First-principles data

BaInAlTe4 (P4/nbm) was studied in DFT-PBEsol, where its bulk modulus B_0 equals 23 GPa.